Simulation summary

Task: estimate the transition-state theory on RPBE//r²SCAN+rVV10 result for the reaction GeH3* + H* → GeH2* + H2(g) (elimination from an adsorbed fragment; the group's H leaves with the other site's H) at the two atoms of one dimer (Ge-GeH3 and Ge-H) on otherwise H-covered Si(001)-2×1 (2.36 nm² cell) (remark: not checked against measurements; may be too high, as the path was followed without spin).
Answer: log₁₀ of the first-order rate constant for barrier crossing at 400 °C, in s⁻¹ 0.6, log₁₀ of the first-order rate constant for barrier crossing at 600 °C, in s⁻¹ 3.7, log₁₀ of the first-order rate constant for barrier crossing at 800 °C, in s⁻¹ 5.7 and log₁₀ of the first-order rate constant for barrier crossing at 1000 °C, in s⁻¹ 7.1

Task: estimate the transition-state theory on r²SCAN+rVV10 result for the etch step (*O)2Si(OH)2 + HF(g) + H2O(g) → (*O)2SiF(OH) + H2O(g) + H2O(g) (HF replacing OH, with H2O as the proton's relay) on amorphous SiO2 with a surface OH concentration of 4.1 × 10¹⁴ cm⁻² (at a site where one Si atom starts bonded to O at 1.60, O at 1.63, O at 1.64, O at 1.64 Å, 1.45 nm² cell) (remark: this method missed its lab check on barriers; one patch of a glass that a learned potential made; one site of one small amorphous model; the products lie above the transition state; the surface is metastable, as it has a lower form).
Answer: log10 k (k in s⁻¹) at 25 °C, starting from the adsorbed state 1.6, log10 k (k in s⁻¹) at 250 °C, starting from the adsorbed state 5.6 and log10 k (k in s⁻¹) at 600 °C, starting from the adsorbed state 7.8

Q: What does transition-state theory on RPBE//r²SCAN+rVV10 give for the reaction Br* + H* → HBr(g) (recombinative desorption) at neighbouring atoms of two dimers in one row (Si-Br and Si-H) on otherwise H-covered Si(001) with a (2×1) reconstruction (2.36 nm² cell) (remark: r2SCAN+rVV10 missed its lab check on barriers; the products lie above the transition state)?
A: The log₁₀ of the first-order rate constant for barrier crossing at 400 °C, in s⁻¹ is -5.5, the log₁₀ of the first-order rate constant for barrier crossing at 600 °C, in s⁻¹ is -1.0, the log₁₀ of the first-order rate constant for barrier crossing at 800 °C, in s⁻¹ is 1.8 and the log₁₀ of the first-order rate constant for barrier crossing at 1000 °C, in s⁻¹ is 3.7.